wurtzite GaN [P63mc], Ge on Ga's site next to Li on Ga's site, charge +1, spin 1, about C1 symmetry, nucleus: Ga with 4 N at 1.92 to 1.95 Å, 3.88 Å from the atom with the most spin / r2SCAN on HSE06 geometries / nuclear quadrupole coupling constant (NQCC) of gallium-69: 11.4 MHz / Voronoi atomic spin population ρ: -0.007 electrons